DFT results

Cu4 Pd7 Sn1 (No. 164) by r2SCAN meta-GGA -> field gradient Vzz (Sn) -4.14 ×10²¹ V/m², field gradient's asymmetry (Sn) 0.00
C1 Fe1 Mn2 Zn1 (No. 123) by r2SCAN meta-GGA -> field gradient Vzz (Mn) -9.69 ×10²¹ V/m², field gradient's asymmetry (Mn) 0.14, quadrupole coupling size (Mn) 77.3 MHz, highest NQR line (Mn) 23.1 MHz, field gradient Vzz (Fe) -8.55 ×10²¹ V/m², field gradient's asymmetry (Fe) 0.12
Np1 Rb3 S6 Sr2 (No. 12) by r2SCAN+rVV10 -> field gradient Vzz (Sr) 3.26 ×10²¹ V/m², field gradient's asymmetry (Sr) 0.12, quadrupole coupling size (Sr) 24.1 MHz, highest NQR line (Sr) 4.00 MHz
Ag1 Rh2 Y5 (No. 140) by r2SCAN meta-GGA -> field gradient Vzz (Rh) -5.35 ×10²¹ V/m², field gradient's asymmetry (Rh) 0.39, field gradient Vzz (Ag) -1.40 ×10²¹ V/m², field gradient's asymmetry (Ag) 0.00
B2 Pd3 Pt3 (No. 63) by r2SCAN meta-GGA -> field gradient Vzz (B) -0.65 ×10²¹ V/m², field gradient's asymmetry (B) 0.32, quadrupole coupling size (B) 0.637 MHz, highest NQR line (B) 0.324 MHz
Ca1 Ge1 Si1 (No. 12) by r2SCAN meta-GGA -> field gradient Vzz (Ca) -1.49 ×10²¹ V/m², field gradient's asymmetry (Ca) 0.00, quadrupole coupling size (Ca) 1.47 MHz, highest NQR line (Ca) 0.315 MHz, field gradient Vzz (Ge) -7.91 ×10²¹ V/m², field gradient's asymmetry (Ge) 0.38
F1 O18 Ru6 Sr4 (No. 197) by r2SCAN meta-GGA -> field gradient Vzz (Sr) 5.16 ×10²¹ V/m², field gradient's asymmetry (Sr) 0.00, quadrupole coupling size (Sr) 38.1 MHz, highest NQR line (Sr) 6.35 MHz, field gradient Vzz (Ru) -4.33 ×10²¹ V/m², field gradient's asymmetry (Ru) 0.15
Na2RaU2O7 (I4/mmm) by r2SCAN+U -> field gradient Vzz (Na) 1.48 ×10²¹ V/m², field gradient's asymmetry (Na) 0.00, quadrupole coupling size (Na) 3.73 MHz, highest NQR line (Na) 1.86 MHz, field gradient Vzz (Ra) -7.59 ×10²¹ V/m², field gradient's asymmetry (Ra) 0.00